Calculated properties

| Formula | Case | Theory | Average N–host bond length, ninth atomic layer [Å] | Mean N–host bond length at a top-layer site stripped of its H [Å] |
|---|---|---|---|---|
| strained Si(001)-2x1:H (+3.0% in-plane, negative for compression) | neutral N atom on Si's site, 2.51 nm² surface cell | r²SCAN+rVV10 | 1.86 | 1.84 |